First-principles data

Task: estimate the r²SCAN result for RbCeGa₈ in Cmmm.
Answer: E_form -0.3 eV per atom